Mg3RuRh2Sn3 (P-62m), (10-10) surface, 19.5 Å film by rMS-RPBEl (remark: doubtful: it includes the strain energy of another functional's geometry) → surface energy 1.30 J/m2